With SCAN+rVV10, we obtain for Ni2P2Zr in P-3m1 a cell volume per atom of 14 Å^3/atom. Calculations on Ba2IrNZn in P4/mmm with LDA yield a cell volume per atom of 23 Å^3/atom. With r2SCAN, we obtain for AgCu2Pt in P2/m a cell volume per atom of 14 Å^3/atom. With PBEsol, we obtain for LuScTi2O7 in C2 a cell volume per atom of 13 Å^3/atom. With r2SCAN, we obtain for ordered Ta0.25Nb0.75As0.25P0.75 in Pmm2 a cell volume per atom of 16 Å^3/atom. With PET-MAD-S 1.6 (machine-learned potential), we obtain for BeSe6Zn5 in P3m1 a cell volume per atom of 22 Å^3/atom. With r2SCAN+D3(BJ), we obtain for AgCu2Pd3 in P-3m1 a cell volume per atom of 14 Å^3/atom. Calculations on Cu3Li in Pm-3m with mBEEF yield a cell volume per atom of 11 Å^3/atom. With LDA, we obtain for Li3Ru in P63/mmc (remark: doubtful) a cell volume per atom of 13 Å^3/atom. With GFN1-xTB (tight binding), we obtain for Al4P3As in R3m (-1.5% biaxial strain in the (0001) plane) a cell volume per atom of 21 Å^3/atom. Calculations on SrSiF6 in R-3 with PBEsol yield a cell volume per atom of 17 Å^3/atom. With r2SCAN, we obtain for Zr3TiBi2P2 in P3m1 a cell volume per atom of 21 Å^3/atom.